Calculated properties

1. FeB-type TiSi [Pnma]: r²SCAN+rVV10 ρ_calc 4.30 g/cc, E_coh per atom 5.68 eV atom⁻¹, electronic DOS g(E_F) 0.241 per eV per atom; vs measured: density = 4.34 g/cm³ (FeB type)
2. MgSnP2 [I-42d]: HSE computed E_g^dir 2.15 eV, computed band gap with SOC 2.13 eV
3. In₂Ca₃O₆ [Pmc2₁]: HSE computed E_g^dir 3.81 eV, computed band gap with SOC 3.81 eV
4. MnCaBa₄Si₈B₄O₂₈ [Fmm2], (111)-oriented surface: r²SCAN surface energy γ 1.0 J/m²